Simulation summary

DFT-PBEsol run on Σ67 [1-10](337) STGB in fcc Cu (remark: the same calculation in r2SCAN missed its lab check; a lower structure may exist; may depend on the cell's size) finished: GB energy = 0.685 J m-2
DFT-PBEsol run on asymmetric 48.2° grain boundary (5 -7 1)/(-1 -1 1) (Σ15) in CsCl-type NiAl (remark: not checked against measurements) finished: GB energy = 1.21 J m-2